{"compound": "tetragonal ordered In₀.₄Al₀.₆As₀.₈Sb₀.₂", "space_group": "I4̄m2", "system": "Sn_As defect (site 2 of 2), 1/12 substitution", "method": "DFT (PBEsol)", "ΔE_sub [eV]": 1.7}
{"compound": "(010) orthorhombic TaWMo₂ surface", "space_group": "Immm", "system": "6.7 Å thick film", "method": "DFT-LDA", "mean density of states in a window of roughly ±0.2 eV centred on EF [states/eV per atom]": 1.036}
{"compound": "Cu2ZnSnSe2Te2", "space_group": "Fmm2", "system": "Co substituting for Cu, 1 in 8", "method": "DFT (r2SCAN)", "mean density of states in a window of roughly ±0.4 eV centred on EF [states/eV per atom]": 0.133, "near-EF spin polarization [%]": -15.57, "net spin magnetisation per cell [μB]": 2.128, "maximum site-projected spin moment [μB]": 1.949}
{"compound": "triclinic ordered Ta₀.₃₇₅Nb₀.₆₂₅P", "space_group": "P1", "method": "hybrid DFT (HSE06)", "calculated E_LUMO − E_HOMO [eV]": 0.066}
{"compound": "orthorhombic Ca₅Cu₂In", "space_group": "Fmmm", "system": "Mg_In defect, 1/4 substitution", "method": "GAM", "mean density of states in a window of roughly ±0.4 eV centred on EF [states/eV per atom]": 0.725}
{"compound": "triclinic NaMoO₂", "space_group": "P1̄", "system": "vanadium incorporated on the Mo sublattice (site 2 of 2), 1/8 substitution", "method": "DFT (r2SCAN)", "ΔE_sub [eV]": -1.0}
{"compound": "black phosphorus", "space_group": "Cmce", "system": "Cl_P defect, 1/24 substitution", "method": "DFT (r2SCAN)", "remark": "doubtful: it includes the strain energy of another functional's geometry", "ΔE_sub [eV]": 2.0}
{"compound": "trigonal LiBaInCl₆", "space_group": "P312", "method": "hybrid DFT (HSE06)", "calculated widest gap in the density of states around EF [eV]": 5.174, "calculated E_LUMO − E_HOMO [eV]": 5.174}
{"compound": "tetragonal Ba₂AuIn₃Al₄", "space_group": "P4̄m2", "system": "Si_In defect (4-fold site), Si doping level: 6.67%", "method": "hybrid DFT (HSE06)", "mean density of states in a window of roughly ±0.4 eV centred on EF [states/eV per atom]": 0.325}
{"compound": "CdZn2O3", "space_group": "I4/mmm", "method": "MACE-MPA-0 (machine-learned potential)", "volume [Å^3/atom]": 11}
{"compound": "thortveitite-type In2Ge2O7", "space_group": "C2/m", "system": "Rh substituting for In, 1 in 6", "method": "hybrid DFT (HSE06)", "calculated widest gap in the density of states around EF [eV]": 2.851, "calculated E_LUMO − E_HOMO [eV]": 2.851, "measured": "undoped In2Ge2O7 (C2/m): band gap = 4.43 eV"}
{"compound": "Rb2PdBr3I", "space_group": "Amm2", "method": "DFT (r2SCAN)", "volume [Å^3/atom]": 39}